Computed values

## Fe2 Ni1 Pt1 (No. 47)
EAM (force field) results
remark: without LO-TO splitting
highest optical phonon frequency at Γ: 280 cm^-1

## ordered Cs0.5Rb0.5LuSe2 (No. 12)
PBE results
remark: without LO-TO splitting
highest optical phonon frequency at Γ: 165 cm^-1

## Ta1 W6 (No. 69)
EAM (force field) results
remark: without LO-TO splitting
highest optical phonon frequency at Γ: 231 cm^-1

## Bi2 Sb1 Sc1 Se2 Te4 (No. 6)
SevenNet-0+D3(BJ) (machine-learned potential) results
remark: without LO-TO splitting
highest optical phonon frequency at Γ: 188 cm^-1

## ZrTiSi2 (Pmc21)
SevenNet-l3i5 (machine-learned potential) results
remark: without LO-TO splitting
highest optical phonon frequency at Γ: 417 cm^-1

## In5NAs4 (R3m)
PBE results
remark: without LO-TO splitting
highest optical phonon frequency at Γ: 466 cm^-1

## ordered Na0.5Li0.5H2N (No. 43)
PBEsol results
remark: without LO-TO splitting
highest optical phonon frequency at Γ: 3369 cm^-1

## Al1 Mo2 N4 W1 (No. 8)
PET-OMat-S (machine-learned potential) results
remark: without LO-TO splitting
highest optical phonon frequency at Γ: 818 cm^-1

## Fe1 Ni1 Si4 (No. 166)
LDA results
remark: without LO-TO splitting
highest optical phonon frequency at Γ: 384 cm^-1

## N2 Si1 Zn1 (No. 160)
MACE-MPA-0 (machine-learned potential) results
remark: without LO-TO splitting
highest optical phonon frequency at Γ: 967 cm^-1

## N3 Ti2 Zr1 (No. 12)
PET-OMat-S (machine-learned potential) results
remark: without LO-TO splitting
highest optical phonon frequency at Γ: 619 cm^-1

## Hg1 Se1 Te2 Zn2 (No. 44)
PBEsol results
remark: without LO-TO splitting
highest optical phonon frequency at Γ: 195 cm^-1

## Cs2 F1 N1 (No. 44)
PBEsol results
remark: without LO-TO splitting
highest optical phonon frequency at Γ: 244 cm^-1

## In2TeSe (R3m)
PBE+D3(BJ) results
remark: without LO-TO splitting
highest optical phonon frequency at Γ: 209 cm^-1

## Cr1 Si2 Ti1 (No. 44)
MACE-MPA-0 (machine-learned potential) results
remark: without LO-TO splitting
highest optical phonon frequency at Γ: 337 cm^-1

## In4TeSe2S (Pm)
PET-OMat-S+D3(BJ) (machine-learned potential) results
remark: without LO-TO splitting
highest optical phonon frequency at Γ: 269 cm^-1